Simulation summary

r2SCAN+rVV10 run on SiO2 (amorphous, surface OH: 4.1 nm⁻²), band of the O-H stretch of hydrogen-bonded OH bonded to Si (the higher in wavenumber of 2 such; one mode per cell) at the reacting site before the step (O)2Hf(NEtMe)2* + H2O → (O)2Hf(NEtMe)(OH)* + HNEtMe (earlier: Hf(NEtMe)4 binds at O-H and loses NEtMe as HNEtMe, then the grafted group loses NEtMe as HNEtMe to another O-H), cell area 1.5 nm² (remark: one small patch, and a learned potential made the glass) finished: mean length of the stretching bonds = 0.971 Å, Cartesian force constant between the bond's two atoms (along the bond) = 44.7 eV/Å², hydrogen-bond length from H to O = 1.83 Å